With HSE06, we obtain for the (001) surface plane of Bi2O4Pd (space group No. 130) (outermost layer PdO4, subsurface 4 Bi, from the bulk band edges) an ionization energy of 4.9 eV.